Calculated properties

We ran HSE12s on the (010) surface of monoclinic K2HSBr (space group P21/m) (7.2 Å film) and found that its calculated band gap is 3.94 eV.

When an O-for-F substitution (OF) (next to 1 Co and 2 Mg) in orthorhombic MgCoF4 (space group Cmmm) (under +1% of biaxial strain in the (001) plane ({001} on the underlying tetragonal axes), 12.5% O) is calculated with WC, the net spin moment of the cell is 7 μB and the largest spin moment on one atom is 2.875 μB.

When orthorhombic Ba4Ni (space group Fdd2) is calculated with r2SCAN+rVV10, the density of states within about 0.4 eV of the Fermi level is 0.935 states/eV per atom.

When the (001) surface of monoclinic bismuth orthoborate (BiBO3) (space group P21/c) (7.9 Å film) is calculated with DFT-LDA, the electron affinity is 2.75 eV.

We ran DFT (PBEsol) on the (100) surface of Mg2HgZn2Te5 (space group Imm2) (6.7 Å film) and found that its electron affinity is 3.58 eV.

When monoclinic Sn2Ni4SeS5 (space group Cm) is calculated with r2SCAN meta-GGA, the volume is 17.4 Å³/atom.

When an As-for-Se substitution (AsSe) (site 3 of 3) in monoclinic Ge2SSe3 (space group Cm) (16.7% As) is calculated with rVV10, the net spin moment of the cell is 1 μB and the largest spin moment on one atom is 0.391 μB.

We ran DFT (PBEsol) on the (10-10) surface of hexagonal U2Co3Si (space group P63/mmc) (8.7 Å film) and found that its mean distance to the nearest neighbour is 2.451 Å, its distance between the film's outermost nuclei is 7.258 Å and its shortest distance between two atoms is 2.300 Å.

We ran HSE06 hybrid DFT on Hf2Ni4ZnAl (space group P-3m1) (remark: doubtful: it includes the strain energy of another functional's geometry) and found that its formation energy is -0.53 eV/atom.

We ran HSE06 hybrid DFT on a Sn-for-Sb substitution (SnSb) (next to 3 Ag) in hexagonal Ba2AgAuSb2 (space group P-6m2) (1 in 8) and found that its substitution energy is 1.33 eV.

When cubic PdIn2 (space group Fm-3m) is calculated with MACE-MPA-0 (machine-learned potential) (remark: without LO-TO splitting), the highest zone-center phonon is 133 cm-1.

When the (010) surface of Mo2C (space group Pnnm) (5.2 Å film) is calculated with optB88-vdW, the calculated band gap is 0.00 eV. Measurements on bulk Mo2C (phase not stated) find a band gap of 0 eV (a metal, no gap).

When Ca substituting for V in paramontroseite VO2 (space group Pnma) (1 in 8) is calculated with HSE06 hybrid DFT, the substitution energy is -0.10 eV.

We ran PBEsol+U on the (100) surface of YCuO3 (space group Pnma) (12.4 Å film) and found that its electron affinity is 5.53 eV.

When cubic YRhPdZn (space group F-43m) is calculated with r2SCAN meta-GGA, the formation energy is -0.70 eV/atom.

When a neutral missing Ta atom (VTa) in orthorhombic TaNbNi (space group Fmmm) (36-atom cell) is calculated with HSE06 hybrid DFT, the density of states within about 0.4 eV of the Fermi level is 0.723 states/eV per atom.

We ran r2SCAN meta-GGA on Nb3ZnMg2 (space group P4/mmm) and found that its volume is 17.9 Å³/atom.

We ran DFT (PBEsol) on a neutral missing La atom (VLa) in monoclinic KLaSiSe4 (space group P21) (28-atom cell, from the pure elements) (remark: doubtful) and found that its formation energy is 7.47 eV.

We ran DFT-LDA on a Sb-for-P substitution (SbP) (3-fold site) in hexagonal Mg2LaZnP3 (space group P63/mmc) (1 in 18) (remark: doubtful: it includes the strain energy of another functional's geometry) and found that its substitution energy is 0.96 eV.

When the (010) surface of orthorhombic SrNi2ZnF8 (space group Cmmm) (10.5 Å film) is calculated with r2SCAN+rVV10, the magnetic moment is 0.33 μB/atom.

When the (001) surface of triclinic Ba2Se3 (space group P-1) (13.0 Å film) is calculated with HSE06 hybrid DFT, the ionization potential is 4.89 eV.

When a neutral missing Pd atom (Va_Pd) (site 5 of 5) in tetragonal VPd14Ga (space group P4/mmm) (32-atom cell) is calculated with r2SCAN meta-GGA, the mean outward shift of the defect site's first shell of neighbours is -0.074 Å and the largest shift of a host atom is 0.406 Å.

When orthorhombic W2Ru2CoPdSi6 (space group Fmm2) is calculated with PBEsol+DMFT, the largest lasting moment of a d shell in the paramagnet is 0.056 μB, the largest instantaneous moment of a d shell is 1.435 μB and the mass enhancement of the quasiparticles is 1.043.

We ran r2SCAN meta-GGA on the (11-20) surface of rhombohedral BaZrP2 (space group R-3m) (3.9 Å film) and found that its ionization potential is 3.94 eV.